First-principles data

GGA-PBEsol run on KFeAlH₆ in P312, lattice parameters set to KOsAlH₆ values finished: electron effective mass = 1.35 m_e
LDA (VWN) run on GaBr₂ (gallium(II) bromide) in C2/m finished: electron effective mass = 0.35 m_e
r²SCAN run on CdAl₄P₄Se in R3m finished: electron effective mass = 0.35 m_e
r²SCAN run on Cd₃Mg₂S₄Se in Imm2 finished: electron effective mass = 0.31 m_e